Simulation summary

Within WC, a (110) slab of chalcopyrite MgSiAs₂ (8.4 Å film) is found to have an electron affinity χ of 4.21 eV.
Within r²SCAN, a (010) slab of monoclinic InAl₂AsSb₂ [Cm, no. 8] (4.4 Å film) is found to have an ionization potential of 5.38 eV.
A (11-20) slab of trigonal PdTeSe [P3m1, no. 156] (7.8 Å film) was studied in PBEsol, where its surface formation energy equals 0.83 J m-2.
A (001) slab of monoclinic Y₂Al₃As₂ [C2/m, no. 12] (7.0 Å film) was studied in PBEsol, where its work function φ equals 3.53 eV.